First-principles data

r2SCAN with HSE06 band edges predicts that the point defect Al_Ge in LiHo3Ge2O8F2 (space group No. 15) (growth conditions most conducive to defect formation) has an energy of formation for net charge 0 with the electron chemical potential at the VBM of 2.26 eV and an energy of formation for net charge -1 with the electron chemical potential at the VBM of 3.50 eV.

r2SCAN gives chalcopyrite AgInS2 (space group I-42d) a m* (hole polaron) of 0.72 mₑ.

r2SCAN+U shifted to the HSE06 gap predicts that Ra2CuMn(P2O7)2 (space group No. 1) has a photon energy hν at the 10 per micron onset of direct absorption of 5.09 eV.

HSE06 + SOC predicts that Bi2Ge3Te6 (space group No. 160) has an undoped conductivity σ along lattice vector c divided by scattering time τ at room temperature of 5.3 ×10¹⁸ per Ω m s, an undoped conductivity σ along lattice vector c divided by scattering time τ at 600 K of 8.6 ×10¹⁸ per Ω m s and an undoped conductivity σ along lattice vector c divided by scattering time τ at 900 K of 11 ×10¹⁸ per Ω m s.